Simulation summary

rhombohedral YOF [R-3m], interstitial Li / r²SCAN with HSE06 band edges (remark: the carriers may be the host's own; a lower state may be missing; a further charge may be stable) / sole stable charge state: 1 e
tetragonal ZrO₂, substitutional Hf impurity at the Zr site (Hf_Zr) / DD-RSH-CAM (remark: a further charge may be stable) / sole stable charge state: 0.00 e
cubic CdS [F4̄3m, cubic], substitutional Mn impurity at the Cd site (Mn_Cd) / DD-RSH-CAM (remark: this method missed its lab check) / sole stable charge state: 0.00 e
InAl3P4 [P-43m], N on P's site, an ordered alloy / DD-RSH-CAM / sole stable charge state: 0.00 e
α-Sb₂Te₃, interstitial Ar (Arᵢ) / DD-RSH-CAM (remark: a lower state may be missing; this method missed its lab check) / sole stable charge state: 0.00 e
cubic BAs [F-43m], interstitial Pd / r²SCAN with HSE06 band edges (remark: a lower state may be missing; a further charge may be stable) / sole stable charge state: 0.00 e
indium(III) nitride, Er-for-In substitution / DD-RSH-CAM (remark: this method missed its lab check) / sole stable charge state: 0.00 e
rock-salt PbSe [Fm3̄m, cubic], interstitial Pd (Pdᵢ) / DD-RSH-CAM (remark: a lower state may be missing; a further charge may be stable; this method missed its lab check) / sole stable charge state: 0.00 e
As2Se3 [C2/m], Te on Se's site, on the 4i site with 3 As neighbours at a mean 2.62 Å / HSE06 (remark: a lower state may be missing; this method missed its lab check) / sole stable charge state: 0.00 e
ordered AlSb₀.₇₅As₀.₂₅ [P4̄3m, cubic], substitutional P impurity at the As site (P_As), chemically ordered alloy / r²SCAN+rVV10 with HSE06 band edges / sole stable charge state: 0.00 e
ordered ZnSe₀.₂₅S₀.₇₅ [P4̄3m, cubic], substitutional O impurity at the Se site (O_Se), chemically ordered alloy / DD-RSH-CAM / sole stable charge state: 0.00 e
BiSbTe₃ [P2/m, monoclinic], substitutional Gd impurity at the Bi site (Gd_Bi), chemically ordered alloy / r²SCAN+rVV10 with HSE06 band edges (remark: this method missed its lab check) / sole stable charge state: 0.00 e
zinc-blende GaSb [F-43m], Bi on Sb's site / r²SCAN+rVV10 with HSE06 band edges / sole stable charge state: 0.00 e